With r²SCAN, we obtain for orthorhombic strontium magnesium oxide (Sr3MgO4) in #38 a formation energy per atom of -2.79 eV atom⁻¹.
Calculations on tetragonal AlAsO4 in #82 with r²SCAN yield a formation energy per atom of -2.16 eV atom⁻¹. Measurements on AlAsO4 (P3121) find a formation enthalpy of -1431.1 kJ/mol (298.15 K).
Calculations on tetragonal BeZnSi2P4 in #82 with r²SCAN yield a formation energy per atom of -0.42 eV atom⁻¹.
Calculations on monoclinic cobalt fluoride (CoF3) in #15 with r²SCAN+U yield a formation energy per atom of -2.13 eV atom⁻¹. Experimentally, CoF3 (R-3c) has a formation enthalpy of -790 kJ/mol (298 K).
With r²SCAN, we obtain for HfMoSi in Pnma a formation energy per atom of -0.75 eV atom⁻¹.
Calculations on rhombohedral NiGe(BO3)2 in #148 with r²SCAN+U yield a formation energy per atom of -2.17 eV atom⁻¹.
With r²SCAN+U, we obtain for BaEr2NiO5 in Immm a formation energy per atom of -3.18 eV atom⁻¹.
Calculations on monoclinic magnesium zirconium oxide (MgZr4O9) in #12 with r²SCAN yield a formation energy per atom of -3.57 eV atom⁻¹.
With r²SCAN, we obtain for rhombohedral Y-Fe-Al compound Y2FeAl3 in #166 a formation energy per atom of -0.43 eV atom⁻¹.
Calculations on CaZrMn4Si4 in P4/mmm with r²SCAN yield a formation energy per atom of -0.51 eV atom⁻¹.
With r²SCANh, we obtain for monoclinic Rb4As2S5 in #8 a formation energy per atom of -0.99 eV atom⁻¹.
Calculations on tetragonal thorium technetium silicide (ThTc2Si2) in #139 with r²SCAN yield a formation energy per atom of -0.69 eV atom⁻¹.
With r²SCAN+rVV10, we obtain for trigonal barium indium tungsten oxide (Ba3In2WO9) in #164 a formation energy per atom of -2.68 eV atom⁻¹.
With r²SCANh, we obtain for monoclinic silver nickel fluoride (Ag3NiF6) in #14 a formation energy per atom of -1.64 eV atom⁻¹.
With r²SCAN+rVV10, we obtain for orthorhombic BPS4 in #23 a formation energy per atom of -0.35 eV atom⁻¹.
Calculations on c-Zr3N4 in I-43d with r²SCAN yield a formation energy per atom of -1.75 eV atom⁻¹.
Calculations on pyrite-type ZnSe2 with r²SCAN yield a formation energy per atom of -0.43 eV atom⁻¹.
With r²SCAN, we obtain for Ba6Sc2Ga4O15 in P2/c a formation energy per atom of -2.88 eV atom⁻¹.
Calculations on orthorhombic niobium sulfide (Nb14S5) in #62 with r²SCAN yield a formation energy per atom of -0.65 eV atom⁻¹.
With r²SCAN, we obtain for orthorhombic lanthanum cobalt germanide (LaCoGe2) in #63 a formation energy per atom of -0.66 eV atom⁻¹.
Calculations on hexagonal lanthanum nickel antimonide (LaNiSb) in #194 with LDA yield a formation energy per atom of -0.89 eV atom⁻¹.
Calculations on β-InSe in P63/mmc with r²SCAN+rVV10 yield a formation energy per atom of -0.65 eV atom⁻¹. As measured, InSe (rhombohedral, R3m) has a formation enthalpy of -118 kJ/mol (298 K).
Calculations on PdHg4 in Im-3m with r²SCAN yield a formation energy per atom of -0.13 eV atom⁻¹.
With r²SCAN, we obtain for orthorhombic K3PO4 in #62 a formation energy per atom of -2.39 eV atom⁻¹. In the lab, K3PO4 (Pnma) shows a formation enthalpy of -1950.2 kJ/mol (298.15 K).